one N atom replacing one O atom in amorphous In-Ga-Zn oxide (In:Ga:Zn atomic ratio 10:1:1), O site, d(O–In) = 2.09, 2.15, 2.26, 2.42 Å in the pristine structure by HISS (remark: a learned potential made the glass; not checked against measurements, and a related check on crystals missed; a single hole may be bound too weakly; one site in one model) → trap depth E$_c$ − E$_t$ (0/-1) 0.87 eV, trap level E$_t$ − E$_v$ (0/-1) 2.12 eV
six-coordinated surface site of GaF$_3$(01$\bar{1}$2), reaction Ga* + 3 F* + 2 Hhfac(g) → Ga vacancy + GaF(hfac)2(g) + 2 HF(g) at a top Ga atom (originally bonded to 6 F), 2.01 nm² slab cell by RPBE//r2SCAN+rVV10 (remark: r2SCAN+rVV10 missed its lab check on which materials etch) → overall reaction energy per removed atom 1.68 eV
clean Si(001)-2x1, one As in the nearest non-bonded like site of the top layer, reaction SiH2Cl2(g) → SiHCl2* + H* (dissociative adsorption) at the two atoms of one dimer (bare Si and bare Si), in-plane supercell area 2.36 nm² by transition-state theory on rev-vdW-DF2//r2SCAN+rVV10 (remark: r2SCAN+rVV10 missed its lab check on barriers) → log10 of the rate constant in s⁻¹ from the adsorbed state at 800 °C 11.0, log10 of the rate constant in s⁻¹ from the adsorbed state at 1000 °C 11.2
WOCl$_4$ adsorbed on the clean, buckled-dimer Si(100)-p(2×2) surface, molecularly adsorbed at 0.85 per nm² by r2SCAN+rVV10 (remark: this method missed its lab check; the program warned about an electronic state; not fully relaxed; at best metastable, as a reacted form is lower in r2SCAN+rVV10) → adsorption energy, defined as E(adsorbate/surface) − E(surface) − E(free adsorbate) -2.63 eV
a-InGaZnO$_4$ (cooling rate 270 K/ps), O atom (bonded to 2 In and 1 Ga; 3.09 Å from the defect) at an O vacancy holding two H (charge +2; as one H on metal and a hydroxyl; the missing O was bonded to 2 In, 1 Ga and 1 Zn; nearest metals Ga at 1.7 Å, Zn at 2.2 Å, In at 2.3 Å, In at 2.3 Å and In at 3.7 Å) by LAK on r2SCAN geometries (remark: such values missed their lab check; a learned potential made the glass) → ¹⁷O C_Q 3.89 MHz
bare Mo(110) slab, C atom (in C12H11Mo; bonded to H, 2 C and Mo, and to Mo of the surface; C-C 1.43 to 1.47 Å, C-Mo 2.47 Å, C-surface Mo 2.70 Å) of reacted Mo(C6H6)2 (split into C12H11Mo (on Mo) and H (on Mo)), adsorption density 0.89 nm⁻² by RPBE ΔSCF on r2SCAN+rVV10 geometries (remark: not checked against measurements; other products may be lower) → core-level C 1s binding-energy shift (relative to C bonded to H, 2 C and Mo in gaseous Mo(C6H6)2, after adding the adsorbate-free surface's work function) -1.18 eV
clean Ru(10$\bar{1}$0) slab, etch step ClF3(g) → Cl (on 2 Ru) + F (on 1 Ru) + 2 F (each on 2 Ru) (ClF3 breaking its Cl-F bond), 0.92 nm² slab cell by r2SCAN+rVV10 (remark: not checked against measurements; no saddle was found; r2SCAN+rVV10's magnetism here may be an artefact) → energy barrier from the start of the reaction path 0.00 eV
Al$_2$O$_3$ (amorphous, initially bare) after 2-for-1 substitution of F for O at 7.2 O sites per square nanometer, reaction O(surface) + F2(g) → 2 F(surface) + 1/2 O2(g), 1.11 nm² slab cell by rev-vdW-DF2//r2SCAN+rVV10 (remark: not checked against measurements; a rebuilt layer, which a real surface needn't reach; one patch of a glass that a learned potential made; the slab may be too thin) → average reaction energy from zero to this coverage -4.79 eV
neutral Al atom interacting with a neutral Tl atom in vacuum, lowest state found, impact parameter b = 0, vs. E$_{cm}$ by scalar-relativistic CCSD(T) (remark: not checked against measurements) → distance of closest approach at 300 eV 0.823 angstrom
O vacancy near the amorphous HfO$_2$/amorphous In$_2$O$_3$ interface, at a depth of 0.5 Å in amorphous In$_2$O$_3$ from interface 2, with 1 Hf and 2 In nearest neighbors by r2SCAN (remark: one site in one model; one charge is only metastable; the glass itself may hold the carrier; a nearby site is lower; a lower state of another sort isn't counted; not converged with the cell's size; a lower structure may be missing; the same calculation in HSE06 missed its lab check) → thermodynamic transition level ε(+2/0) relative to the valence band maximum of amorphous In$_2$O$_3$ 2.08 eV
first transition state in the aqueous cleavage of the Si-Si bond of SiHF2-SiH3 (a cluster model of silicon) by F⁻, 3 further explicit waters, etchant at 1 mol/L, associative path; at this point: Si-F forms by ωB97M-V/SMD//B3LYP-D4 → Wiberg bond index of the Si–Si bond to the leaving group 0.95, charge of the central Si in Knizia's intrinsic atomic orbital scheme 1.33 e, IAO charge q(Si) of the leaving atom 0.36 e
Al (Fm$\bar{3}$m), F_i at the pure edge dislocation, b = (1/2)⟨110⟩,, b = 1/2⟨110⟩, ξ ∥ ⟨112⟩, (111) glide plane, defect repeated periodically every 9.8 Å along the line by r2SCAN on PBEsol geometries (remark: this method missed its lab check) → defect–dislocation binding energy, positive for attraction 0.77 eV